Calculated properties

- cubic Ag2 Mn1 Sn1 [Fm-3m]: PBE atomic volume 18.8 Å³ per atom